DFT results

Within r²SCAN+rVV10, trigonal Sn3Se2Te (P-3m1, No. 164) (started as P3m1) is found to have an E_form of -0.4 eV atom⁻¹.

orthorhombic MnFe3Ni8 (Fmmm, No. 69) was studied in DFT (PBEsol), where its E_form equals 0.0 eV atom⁻¹.

tetragonal Pt8Zr (I4/mmm, No. 139) was studied in MACE-MPA-0 (machine-learned potential), where its E_form equals -0.5 eV atom⁻¹.

Within r²SCAN+rVV10, BaMgAg (P4/nmm) (remark: doubtful: it includes the strain energy of another functional's geometry) is found to have an E_form of -0.2 eV atom⁻¹.

Within MACE-MPA-0 (machine-learned potential), rhombohedral ScSbIn2O6 (R3, No. 146) is found to have an E_form of -2.1 eV atom⁻¹.

Within PET-OMat-S (machine-learned potential), tetragonal Fe2Rh5Pt (I4/mmm, No. 139) is found to have an E_form of -0.1 eV atom⁻¹.

Cd3Pb4S3Se4 (R3m) was studied in SevenNet-0 (machine-learned potential), where its E_form equals -0.5 eV atom⁻¹.

rhombohedral RbNbO3 (R3m, No. 160) was studied in hybrid DFT (HSE06), where its E_form equals -2.5 eV atom⁻¹.

Within DFT (r2SCAN), orthorhombic MoTlO4 (Cmmm, No. 65) is found to have an E_form of -1.5 eV atom⁻¹.

ZrRuCoGa (P-42m) was studied in DFT (PBEsol), where its E_form equals -0.5 eV atom⁻¹.

Within DFT (r2SCAN), tetragonal FeCo4Zn2Sn (P4/mmm, No. 123) (remark: doubtful) is found to have an E_form of 0.1 eV atom⁻¹.

monoclinic TiW2NiSi4 (Pm, No. 6) was studied in DFT (LDA) (remark: doubtful: it includes the strain energy of another functional's geometry), where its E_form equals -0.3 eV atom⁻¹.

Within hybrid DFT (HSE06), trigonal Ti5TaSiC3 (P3m1, No. 156) (remark: doubtful: it includes the strain energy of another functional's geometry) is found to have an E_form of -0.6 eV atom⁻¹.

Within DFT (r2SCAN), Hf3Ti3Ru4Ir2 (P4/mmm) is found to have an E_form of -0.8 eV atom⁻¹.

cubic V3Ag (Pm-3m, No. 221) was studied in LAK (remark: doubtful: it includes the strain energy of another functional's geometry), where its E_form equals 0.5 eV atom⁻¹.

monoclinic ordered Sn0.45Ge0.15Si0.4 (C2, No. 5) was studied in r²SCAN+rVV10 (remark: doubtful: it includes the strain energy of another functional's geometry), where its E_form equals 0.1 eV atom⁻¹.

Within rev-vdW-DF2, SnGeSe3 (P-31m) is found to have an E_form of -0.3 eV atom⁻¹.

IrAsO4 (C2/c) was studied in DFT (r2SCAN), where its E_form equals -0.9 eV atom⁻¹.

Within DFT (LDA), cubic Ti6PdPt (Pm-3, No. 200) (remark: doubtful: it includes the strain energy of another functional's geometry) is found to have an E_form of -0.5 eV atom⁻¹.

Within DFT (LDA), TiAgCu2 (Pmm2) (remark: doubtful: it includes the strain energy of another functional's geometry) is found to have an E_form of 0.1 eV atom⁻¹.

orthorhombic ordered Li4Sn0.5Si0.5O4 (Amm2, No. 38) was studied in hybrid DFT (HSE06), where its E_form equals -2.2 eV atom⁻¹.

Within PET-OMat-S (machine-learned potential), TlSbSe2 (R-3m) is found to have an E_form of -0.4 eV atom⁻¹.

hexagonal Cr4AlN3 (P6_3/mmc, No. 194) was studied in MACE-MPA-0 (machine-learned potential), where its E_form equals -0.4 eV atom⁻¹.

In2O (P-3m1) was studied in DFT (r2SCAN), where its E_form equals -0.8 eV atom⁻¹.

HfZr2Si2 (P3m1) was studied in DFT (r2SCAN), where its E_form equals -0.3 eV atom⁻¹.

Within hybrid DFT (HSE06), monoclinic ordered Zr0.5Ti0.5Ag4 (C2/m, No. 12) is found to have an E_form of 0.0 eV atom⁻¹.

Within DFT (r2SCAN), La3Ga4Sn2 (C2/m) is found to have an E_form of -0.8 eV atom⁻¹.

tetragonal Sc4CP2 (I4/mmm, No. 139) was studied in WC, where its E_form equals -1.1 eV atom⁻¹.

rhombohedral CdHg3BeTe5 (R3m, No. 160) was studied in DFT (r2SCAN), where its E_form equals -0.3 eV atom⁻¹.

Within DFT (PBEsol), RbErS2 (P63/mmc) is found to have an E_form of -1.8 eV atom⁻¹.

orthorhombic TiNbW2Al12 (Pmmm, No. 47) was studied in TM (remark: doubtful: it includes the strain energy of another functional's geometry), where its E_form equals -0.3 eV atom⁻¹.

Within RPA@r²SCAN, cubic SrVO3 (Pm-3m) is found to have an E_form of -2.9 eV atom⁻¹.